Formula; Space group; Method; Result
cubic Cu3Ag4RbF12; Im-3; r2SCAN; "closest Cu–F contact distance 1.89 Å; closest Ag–F contact distance 2.35 Å; closest Rb–F contact distance 3.11 Å"
trigonal PtSrSbO6; P312; r2SCAN; "closest Pt–O contact distance 1.98 Å; closest Sb–O contact distance 2.00 Å; closest Sr–O contact distance 2.53 Å"
monoclinic Pd6As2Se; C2/m; r2SCAN; "closest Pd–As contact distance 2.51 Å; closest Pd–Se contact distance 2.68 Å"
TiNi2Al5; I4/mmm; r2SCAN; "closest Ni–Al contact distance 2.40 Å; closest Ti–Al contact distance 2.77 Å"
orthorhombic PdSeO3; Pnma; r2SCAN; "closest Se–O contact distance 1.68 Å; closest Pd–O contact distance 2.00 Å"
tetragonal PdRu3Y4; P4/mmm; r2SCAN; "closest Y–Ru contact distance 2.94 Å; closest Y–Pd contact distance 2.98 Å"
NbMo5; Cmmm; r2SCAN; "smallest molybdenum–molybdenum separation d_min 2.73 Å; closest Nb–Mo contact distance 2.76 Å"
triclinic PdTeBrCl; P-1; r2SCAN+rVV10; "closest Te–Cl contact distance 2.48 Å; closest Pd–Br contact distance 2.57 Å"